{"compound": "Si vacancy near the interface between SiO2 and relaxed Si0.5Ge0.5(001)", "system": "1.8 Å into the Si0.5Ge0.5 from interface 2, at a site bonded to 1 Ge + 1 O + 2 Si", "method": "DFT (r2SCAN)", "remark": "one site in one model; one charge is only metastable; the defect moves or rebonds away from this site; includes a wider rearrangement of the stack; not converged with the cell's size; the same calculation in HSE06 missed its lab check", "trap energy ET − EV for the +1/0 transition, with respect to the Si0.5Ge0.5 valence band [eV]": -0.28}
{"compound": "a Ge vacancy near the interface of pseudomorphic Si0.5Ge0.5 on Si(001)", "system": "2.1 Å into the Si0.5Ge0.5 from interface 1, at a site bonded to 4 Si", "method": "TASK", "remark": "one site in one model; a nearby site is lower; a lower state of another sort isn't counted; not converged with the cell's size; the same calculation in HSE06 missed its lab check", "trap energy ET − EV for the -1/-2 transition, with respect to the Si0.5Ge0.5 valence band [eV]": 0.17}